Computed values

At the r2SCAN level, CdSi20As2 in #164 shows a cell volume per atom of 21.4 Å^3/atom.

According to DD-RSH-CAM with spin-orbit coupling, Ba2HfO4 in #139 has a calculated minimum direct energy gap less the fundamental gap with the dielectric-dependent range-separated hybrid DD-RSH-CAM of 0.13 eV.